| Compound | Symmetry | Case | Functional | Remark | Result |
|---|---|---|---|---|---|
| N2H4* + Cl* → NH2NH* + HCl* on Mo(110) (5.3 Cl/nm² precoverage) | - | slab cell with a surface area of 1.12 nm² | RPBE//rev-vdW-DF2 | not checked against measurements; the layer rearranges into a higher form than its reference, and a lower one may exist; an adsorbed state may be short-lived | energy of reaction with all species adsorbed separately 0.72 eV |
| amorphous HfO2 film surface with an areal OH density of 6.7/nm² | - | reaction Hf(NMe2)4 → HfC8H24N4(H)* (in which the surface's O-H bond parts, with what it took from the surface in brackets; Hf(NMe2)4 = tetrakis(dimethylamido)hafnium) at a full inhibitor layer of aniline (bound by aniline + OH* → C6H6N* + H2O; 4.2 per nm²), less one molecule per cell,, surface cell area 1.19 nm², p = 10 Pa | transition-state theory on HSE06-D3(BJ)//r²SCAN+rVV10 | not checked against measurements; from a constrained structure, not a true saddle; one patch of a glass that a learned potential made; the product can fall back, so it assumes a further step that takes 1 s; with estimated vibrations | log10 of the site-normalized net reaction rate in s⁻¹ at 150 °C, with competing channels neglected -8.2; log10 of the site-normalized net reaction rate in s⁻¹ at 250 °C, with competing channels neglected -10.7; log10 of the site-normalized net reaction rate in s⁻¹ at 350 °C, with competing channels neglected -12.3 |
| process WF3Cl3(g) + e⁻ → WF3Cl2(g) + Cl⁺(g) + 2e⁻ | - | - | B2GP-PLYP-D3(BJ)//ωB97X-D3(BJ) | not checked against measurements | thermochemical onset at 0 K 15.64 eV |
| amorphous SiO2 film surface with an areal OH density of 4.1/nm² | - | reaction O-H* + Zr(NMe2)4 → O-Zr(NMe2)3* + HNMe2 (Zr(NMe2)4 = tetrakis(dimethylamido)zirconium) at a full inhibitor layer of acetic acid (bound by AcOH + OH* → C2H3O2* + H2O; 3.4 per nm²), in-plane cell area 1.45 nm² | optB88-vdW//r²SCAN+rVV10 | not checked against measurements; from a constrained structure, not a true saddle; one patch of a glass that a learned potential made; the slab has a lower form | energy of the transition state with respect to the separated reactants -0.21 eV; barrier height measured from the adsorbed state 1.09 eV |
| Al3Sc | #221 | one H atom captured by the Sc monovacancy | r2SCAN | not checked against measurements | log10 of the vacancy-to-host-atom ratio at which half of the hydrogen is trapped at 100 °C -3.1; log10 of the vacancy-to-host-atom ratio at which half of the hydrogen is trapped at 400 °C -2.0; log10 of the vacancy-to-host-atom ratio at which half of the hydrogen is trapped at 800 °C -1.5 |
| amorphous In-Ga-Zn oxide (In:Ga:Zn = 1:3:6) | - | O atom (bonded to 1 In and 2 Zn at 1.97 to 2.11 Å), defect-free, quenched sample 3 | r²SCAN with semicore states | such values missed their lab check; a learned potential made the glass | ¹⁷O quadrupole coupling C_Q (eQV_zz/h) 4.56 MHz |
| H-terminated Si(110) | - | reaction SnCl4(g) + H* → SnCl3* + HCl(g) (exchange with a surface group; the two bonds swap partners) at a surface Si atom, in-plane supercell area 1.25 nm² | transition-state theory on HSE06-D3(BJ)//r²SCAN+rVV10 with a CCSD(T) cluster correction | not checked against measurements | log10 of the rate in s⁻¹ per unoccupied site for gas-phase reactant at 1 Torr crossing the barrier at 400 °C -11.3; log10 of the rate in s⁻¹ per unoccupied site for gas-phase reactant at 1 Torr crossing the barrier at 600 °C -8.1; log10 of the rate in s⁻¹ per unoccupied site for gas-phase reactant at 1 Torr crossing the barrier at 800 °C -6.1; log10 of the rate in s⁻¹ per unoccupied site for gas-phase reactant at 1 Torr crossing the barrier at 1000 °C -4.7; base-10 logarithm of the rate constant (s⁻¹) at 400 °C, with the adsorbed state as the initial state -2.9; base-10 logarithm of the rate constant (s⁻¹) at 600 °C, with the adsorbed state as the initial state 0.8 |
| chlorine substituting for oxygen in amorphous indium gallium oxide with In:Ga = 3:1 | - | O site, first shell in the undefected cell: 2 Ga at 1.84, 1.98 Å + 2 In at 2.24, 2.43 Å | r2SCAN | a learned potential made the glass; not checked against measurements; one site in one model; includes a lasting rearrangement of the glass | reaction energy ΔE for V_O (charge 0) + ½Cl2 → filled site (charge +1) with EF at the conduction band minimum (negative if favourable) -2.05 eV; reaction energy ΔE for V_O (charge +2) + ½Cl2 → filled site (charge +1) with EF at the conduction band minimum (negative if favourable) -0.81 eV |
| W((CH3)3CN)(N(CH3)2) adsorbed on W(110) | - | - | rev-vdW-DF2 | - | net QTAIM charge on the adsorbate -0.76 e; work-function difference between the surface with and without the adsorbate, one adsorbate per 1.14 nm² -1.29 eV; harmonic ν_max of the adsorbate 3007 cm^-1 |
| initially bare Ir(111), after adsorbing 1.3 S per nm² | - | 0.76 nm² cell | r²SCAN+rVV10 | - | mean q_Bader of added S (fcc hollow, bonded to 3 Ir) -0.25 e; average S-Ir bond length for added S at an fcc hollow site bonded to 3 Ir 2.294 Å |
| gas-phase reaction MnH(CO)5 → MnH(CO)4 + CO | - | - | PBE0-D3(BJ) | this method missed its lab check | enthalpy of bond dissociation at 298 K 190.0 kJ mol⁻¹; entropy change of the reaction at 298 K and 1 bar 170 J/(mol K) |
| gas-phase dissociative ionization e⁻ + ZrMeCl3 → ZrMeCl2⁺ + Cl + 2 e⁻ | - | - | r²SCAN-D4//ωB97X-D3(BJ) | not checked against measurements | thermochemical onset at 0 K 12.37 eV |
| In-Ga-Zn oxide (amorphous, 5:1:6 metal atomic ratio) | - | O atom (bonded to 4 In at 2.11 to 2.32 Å), undefected host, quenched structure no. 1 | r2SCAN | such values missed their lab check; a learned potential made the glass | ¹⁷O quadrupole coupling C_Q (eQV_zz/h) -2.52 MHz; η (EFG) 0.57 |
| H-terminated Ge(111) | - | reaction SiCl4(g) + H* → SiCl3* + HCl(g) (exchange with a surface group; the two bonds swap partners) at a surface Ge atom, in-plane supercell area 1.25 nm² | HSE06-D3(BJ)//r²SCAN+rVV10 with a ωB97M-V cluster correction | not checked against measurements | ΔE‡ (from the adsorbed state) 2.55 eV; ETS − E(separated reactants) 2.20 eV; Ea,rev (from adsorbed products) 2.18 eV; overall reaction barrier, maximum energy rise from any state to a subsequent state, including product desorption 2.55 eV |
| In-Ga-Zn oxide (amorphous, 3:2:1 metal atomic ratio) | - | O atom (bonded to 3 In and 1 Ga; 2.49 Å from the defect) at an O vacancy holding one H (charge -1; as H on metal; the missing O was bonded to 2 In and 2 Ga; nearest metals Ga at 2.0 Å, In at 2.1 Å, In at 2.2 Å, Ga at 2.2 Å and In at 3.5 Å) | r2SCAN | not checked against measurements; a learned potential made the glass; metals trap two of the electrons, and in HSE06 such forms are almost never as stable as charge +1; without the cell's charged background, about 0.2 eV higher per unit of positive charge; with the core hole its sign may differ | initial-state O 1s core-level shift (CLS) from the mean O binding energy in the defect-free film 0.25 eV; initial-state O 1s core-level shift (CLS) from the same atom's binding energy in the pristine structure 0.16 eV |
| Ga2O3 in the amorphous phase | - | Ga atom (bonded to 4 O at 1.83 to 1.90 Å), undefected host, quenched structure no. 4 | LAK on r²SCAN geometries | such values missed their lab check; a learned potential made the glass | C_Q (e²qQ/h) of ⁷¹Ga 13.6 MHz |